Calculated properties

According to DFT (r2SCAN), an O atom (bonded to 1 In, 2 Ga and 1 Zn; 3.46 Å from the defect) at interstitial H (charge +1; as a hydroxyl; nearest metals Ga at 2.6 Å, In at 2.6 Å, Zn at 2.6 Å, Zn at 2.9 Å and Ga at 3.2 Å) in amorphous InGaZnO4 (remark: not checked against measurements; a learned potential made the glass; includes a lasting rearrangement of the glass; without the cell's charged background, about 0.2 eV higher per unit of positive charge; with the core hole its sign may differ) has an initial-state O 1s binding-energy shift (relative to its element's mean in the defect-free film) of -0.49 eV and an initial-state O 1s binding-energy shift (relative to the same atom without the defect) of -0.23 eV.